[r2SCAN+U] Li2MnSn3O8 (0001) (R-3m, #166): E_surf = 0.8 J m⁻²
[r2SCAN+U] FeMoF6 (100) (C2/m, #12): E_surf = 0.4 J m⁻²
[DFT-r2SCAN] TiMnSn4 (10-10) (P6_222, #180): E_surf = 0.8 J m⁻²
[DFT-r2SCAN] SmGdCrNiSi4 (110) (Pmmn, #59): E_surf = 1.6 J m⁻²
[r2SCAN+rVV10] Na4Cd2Bi2O (I4/mmm), (100) surface: E_surf = 0.6 J m⁻²
[r2SCAN+rVV10] Cs10Rb2TiPb5Sn3S4 (110) (P-1, #2): E_surf = 0.2 J m⁻²
[DFT-r2SCAN] CuAuGa2Al2 (001) (P4mm, #99): E_surf = 1.3 J m⁻²
[r2SCAN+rVV10] Ca2SnS4 (101) (P-4, #81): E_surf = 0.7 J m⁻²
[DFT-r2SCAN] GaTi2SbO8 (010) (P2_1/c, #14): E_surf = 1.2 J m⁻²
[DFT-r2SCAN] Li4Hg2O3 (110) (C2/m, #12): E_surf = 0.4 J m⁻²
[DFT-r2SCAN] BaCdAs2 (150) (Imm2, #44), alternate slab termination: E_surf = 0.5 J m⁻²
[DFT-r2SCAN] Mg2Zr5O12 (01-1) (P-1, #2): E_surf = 1.1 J m⁻²